Computed values

compound  symmetry  system  method  remark  surface formation energy [J/m²]
Y-Cu-Zn compound Y3Cu2Zn4  C2/m  (001) face, 22.7-Å-thick slab  DFT-PBEsol  -  1.13
InSSeZr(11-20) surface  R3m  3.6-Å-thick slab  DFT-r2SCAN  -  0.49
Ga3N2P(100) surface  C2  10.1-Å-thick slab  DFT-HSE06  -  0.88
Cd4MgSe2Te3(11-20) surface  R3m  4.5-Å-thick slab  DFT-PBEsol  -  0.25
Sr4In2Ga  R-3m  (10-11) surface, 14.3 Å film  DFT-HSE06  doubtful: it includes the strain energy of another functional's geometry  0.63
MnCr2TaO8  Cmmm  (100) surface, 9.5 Å film  r²SCAN+rVV10  not the ground state; doubtful: it includes the strain energy of another functional's geometry  1.36
AsIn4N3(11-20) surface  P3m1  3.7-Å-thick slab  r²SCAN+D3(BJ)-ATM  doubtful: it includes the strain energy of another functional's geometry  0.76
CoAgCu4  P4mm  (110) surface, 5.5 Å film  r²SCAN+rVV10  -  1.80
beta-Nb2C  P-31m  (10-10) surface, 6.2 Å film  SevenNet-0 (machine-learned potential)  -  2.44
yttrium scandium nitride YSc4N5  C2/m  (100) face, 9.3-Å-thick slab  DFT-PBEsol  -  3.05
gallium aluminum arsenide GaAlAs2  P-3m1  (11-20) face, 9.4-Å-thick slab  DFT (LDA)  doubtful: it includes the strain energy of another functional's geometry  0.86
cadmium zinc telluride Cd3Zn2Te5  Cm  (010) face, 4.5-Å-thick slab  DFT-HSE06  -  0.19
GeSn4Te5(110) surface  I4  13.9-Å-thick slab  r²SCAN+SOC  doubtful: it includes the strain energy of another functional's geometry  0.22
Mg-Rh-Cu-In compound Mg3RhCu2In3  P-62m  (10-10) face, 13.1-Å-thick slab  BLYP  doubtful: it includes the strain energy of another functional's geometry  0.57
Y3Sc2InN6  C2/m  (100) surface, 10.0 Å film  DFT-r2SCAN  -  2.47
La-Pt-Au-Ga compound LaPtAuGa2  P4/nmm  (110) face, 8.7-Å-thick slab  DFT-HSE06  doubtful: it includes the strain energy of another functional's geometry  1.17
Mn-Fe-Co-Ni compound Mn3Fe4Co2Ni  Pmmm  (110) face, 6.0-Å-thick slab  DFT-PBEsol  doubtful  2.87
gold gallium telluride Au2GaTe3  Cc  (010) face, 6.6-Å-thick slab  PET-OMAD-S (machine-learned potential)  -  0.26
cesium gold selenide CsAuSe3  C2/c  (110) face, 11.0-Å-thick slab  DFT-HSE06  -  0.09
BaBi3  Pm-3m  (311) surface, 7.6 Å film  PET-OMAD-S (machine-learned potential)  -  0.44
Rh-Au-Zn compound Rh2Au3Zn4  P-3m1  (0001) face, 8.2-Å-thick slab  PET-OMat-S (machine-learned potential)  -  0.92
Ta3Mo  I4/mmm  (100) surface, 11.5 Å film  EAM (force field)  -  2.09
Ag-Cu compound Ag8Cu  P-1  (001) face, 12.2-Å-thick slab  PET-MAD-S 1.6 (machine-learned potential)  -  1.11
lutetium sesquitelluride (Lu2Te3)  Fddd  (100) face, 8.4-Å-thick slab  DFT-PBEsol  -  0.75